r2SCAN on r2SCAN+rVV10 geometries predicts that a surface Ga atom (bonded to 3 N, and to N of the adsorbate; 1.8 Å below the adsorbate-free surface's top heavy atom) beside the adsorbed product of the step NH2* + aniline → NHPh* + NH3 on GaN(10-10), with one NH2 on each top Ga and one H on each top N (coverage 1.01 per nm²) (remark: the product may have lower forms) has a Bader atomic charge q(Ga) in the electronic ground state of 1.65 e and a Bader charge on Ga in the core-hole state, including the charge of the hole of 1.98 e.